Simulation summary

Calculations on a CdGaBO4(010) slab (Pnma) with r²SCAN yield an ionization energy of 5.16 eV.

Calculations on the (011) surface of La4Ga2O9 (P21/c) with r²SCAN yield an ionization energy of 4.92 eV.

With r²SCAN+rVV10, we obtain for an ordered Mg0.75Cd0.25S(114) slab (P-4m2) an ionization energy of 6.52 eV.

Calculations on a K2Si2O5(10-1) slab (C2/c) with r²SCAN yield an ionization energy of 3.37 eV.

With r²SCAN, we obtain for a Cu3InO6(021) slab (Cmmm) an ionization energy of 6.13 eV.

Calculations on a CsTbZnSe3(010) slab (Cmcm) with r²SCAN (remark: 4f levels left out) yield an ionization energy of 2.97 eV.

Calculations on a Na3GaS3(10-2) slab (P21/c) with r²SCAN yield an ionization energy of 4.76 eV.

Calculations on the (010) surface of Ag2ZnSiO4 (Pc) with r²SCAN yield an ionization energy of 5.69 eV.

With r²SCAN, we obtain for the (010) surface of TaAsO4 (Pnna) an ionization energy of 6.98 eV.

Calculations on a Ruddlesden-Popper Sr3Fe2O6(001) slab (I4/mmm) with r²SCAN+U yield an ionization energy of 4.22 eV.

With r²SCAN, we obtain for the (010) surface of Tb(CN2)F (Cmcm) (remark: 4f levels left out) an ionization energy of 6.48 eV.

Calculations on a Sr2AlO3Br(001) slab (P4/nmm) with r²SCAN yield an ionization energy of 6.63 eV.

With r²SCAN, we obtain for a wolframite-type NiMoO4(010) slab (P2/c) an ionization energy of 6.40 eV.

With r²SCAN, we obtain for a La2Sn2O7(10-2) slab (P21/c) an ionization energy of 5.77 eV.

With r²SCAN, we obtain for the (112) surface of Ba3SiO5 (I4/mcm) an ionization energy of 2.48 eV.

With r²SCAN, we obtain for a Mg4Sb2O9(0001) slab (P-3c1) an ionization energy of 6.00 eV.

As measured, the (110) surface of GaSb (F-43m) has an ionisation energy of 4.76 eV (single crystal, (110) face, photoelectric threshold). Calculations on the (110) surface of zinc-blende GaSb (F-43m) with r²SCAN+rVV10 yield an ionization energy of 4.68 eV.

Calculations on a BiAuO3(100) slab (Pnma) with r²SCAN+rVV10 yield an ionization energy of 6.02 eV.

With r²SCAN, we obtain for a Bi2Pt2O7 pyrochlore(110) slab an ionization energy of 5.04 eV.

With r²SCAN+U, we obtain for a Ni5HfO4(BO3)2(110) slab (Pnma) an ionization energy of 5.54 eV.

Calculations on a SnPOF7(001) slab (Pbca) with r²SCAN+rVV10 yield an ionization energy of 9.49 eV.

With r²SCAN, we obtain for a Ba5SrO6(131) slab (C2/m) an ionization energy of 3.19 eV.

Calculations on an ordered NaBr0.5Cl0.5(10-14) slab (R-3m) with r²SCAN yield an ionization energy of 6.49 eV.

With r²SCAN, we obtain for a Tl3ErSe3(001) slab (P21/m) (remark: 4f levels left out) an ionization energy of 4.47 eV.

With r²SCAN, we obtain for a ZnSc2O4 spinel(100) slab an ionization energy of 5.72 eV.

With r²SCAN, we obtain for the (010) surface of NaScTiO4 (Pmc21) an ionization energy of 6.50 eV.

Calculations on a BiGaO4(100) slab (I41md) with r²SCAN+U+rVV10 yield an ionization energy of 7.91 eV.

With r²SCAN, we obtain for the (121) surface of LaCrO3 (Pnma) an ionization energy of 4.86 eV.

Calculations on a MgAl2O4 spinel(100) slab with r²SCAN+U+rVV10 yield an ionization energy of 6.54 eV.

With r²SCAN+rVV10, we obtain for an ilmenite TiSnO3(0001) slab an ionization energy of 4.93 eV.

With r²SCAN, we obtain for a GeW2O8(011) slab (P2/c) an ionization energy of 9.16 eV.

With r²SCAN, we obtain for the (10-12) surface of Ba2CaO3 (P-3m1) an ionization energy of 3.25 eV.